We ran DFT (r2SCAN) on a (110)-oriented tetragonal CeAu4Cd2 surface (I4/mmm, tetragonal) (terminated by half a plane of Au over 2 Cd and, on the other side, terminated by half a plane of Au over CeAu2) and found that its avg. surface energy γ_s is 1.00 J/m2 and its isotropic part of the mean tensile surface stress is 1.3 N/m.
When a (110)-oriented monoclinic BaSrAs6 surface (Cm, monoclinic) (terminated by half a plane of Ba over As) is calculated with r2SCAN+rVV10, the avg. surface energy γ_s is 0.72 J/m2 and the isotropic part of the mean tensile surface stress is 0.8 N/m.
We ran r2SCAN+U on a (10-11)-oriented rhombohedral Ba3Mn2PtO9 surface (R-3m, rhombohedral) (terminated by Ba over O and, on the other side, terminated by BaO over Ba) and found that its avg. surface energy γ_s is 0.83 J/m2, its height of occupied surface states above the valence-band maximum (VBM) is 0.13 eV, its unoccupied surface-state position below the conduction band edge is 0.55 eV and its isotropic part of the mean tensile surface stress is 0.6 N/m.
When a (11-1)-oriented monoclinic Cu2B2SeS3 surface (C2, monoclinic) (terminated by S over Cu and, on the other side, terminated by Se over CuB) is calculated with DFT (r2SCAN), the avg. surface energy γ_s is 0.35 J/m2, the unoccupied surface-state position below the conduction band edge is 0.47 eV and the isotropic part of the mean tensile surface stress is 1.5 N/m.
We ran r2SCAN+rVV10 on a (010)-oriented orthorhombic In4As3P surface (Pmm2, orthorhombic) (terminated by InAs over InP and, on the other side, terminated by InAs over InAs and InP) and found that its avg. surface energy γ_s is 0.70 J/m2 and its isotropic part of the mean tensile surface stress is 0.6 N/m.
We ran DFT (r2SCAN) on a (100)-oriented triclinic La4Bi2O9 surface (P1, triclinic) (terminated by O over O and Bi and, on the other side, terminated by O over O and La) and found that its avg. surface energy γ_s is 0.76 J/m2 and its isotropic part of the mean tensile surface stress is -0.6 N/m.
We ran DFT (r2SCAN) on a (001)-oriented orthorhombic VSn2 surface (Fddd, orthorhombic) (terminated by half a plane of Sn over Sn and V and, on the other side, terminated by half a plane of Sn over Sn and 2 V) and found that its avg. surface energy γ_s is 0.92 J/m2 and its isotropic part of the mean tensile surface stress is 0.7 N/m.
We ran DFT (r2SCAN) on a (10-11)-oriented rhombohedral Mg2Ni3P surface (R-3m, rhombohedral) (terminated by half a plane of Mg over Ni and, on the other side, terminated by half a plane of Mg over Ni2P) and found that its avg. surface energy γ_s is 1.65 J/m2 and its isotropic part of the mean tensile surface stress is 1.9 N/m.
When a (100)-oriented tetragonal Pd8Al21 surface (I41/a, tetragonal) (terminated by Al over Al and Al and, on the other side, terminated by Al over Al and PdAl3) is calculated with DFT (r2SCAN), the avg. surface energy γ_s is 1.27 J/m2 and the isotropic part of the mean tensile surface stress is 1.8 N/m.
We ran r2SCAN+rVV10 on a (10-11)-oriented rhombohedral CdIn4Sb4Se surface (R3m, rhombohedral) (terminated by half a plane of In over Sb, In and Se and, on the other side, terminated by half a plane of In over Sb, In, Sb and Cd) and found that its avg. surface energy γ_s is 0.66 J/m2 and its isotropic part of the mean tensile surface stress is 0.6 N/m.
When a (11-20)-oriented hexagonal Mg3PdAu2Ga3 surface (P-62m, hexagonal) (terminated by 2 Ga over PdAu2 and, on the other side, terminated by Ga over 2 Mg) is calculated with DFT (r2SCAN), the avg. surface energy γ_s is 1.10 J/m2 and the isotropic part of the mean tensile surface stress is 0.5 N/m.
When a (100)-oriented cubic Y4ON3 surface (Pm-3m, cubic) (terminated by Y2N2 over Y2ON and, on the other side, terminated by Y2ON over Y2N2) is calculated with DFT (r2SCAN), the avg. surface energy γ_s is 1.17 J/m2 and the isotropic part of the mean tensile surface stress is 2.5 N/m.